Compound	System	Method	Remark	¹¹⁵In C_Q [MHz]	EFG tensor asymmetry
InGaZnO₄ (amorphous)	In atom (with a share of the trapped electrons; neighbours O at 2.12, 2.14, 2.27 and 2.44 Å; nearest metal In at 2.81 Å; 1.73 Å from the defect) at an O vacancy (charge 0; the missing O was bonded to 2 In and 1 Zn; nearest metals In at 1.7 Å, In at 2.0 Å, Zn at 2.6 Å, Ga at 3.4 Å and Ga at 3.7 Å)	HSE06 on r2SCAN geometries	such values missed their lab check, which had only other elements; a learned potential made the glass	-380	0.30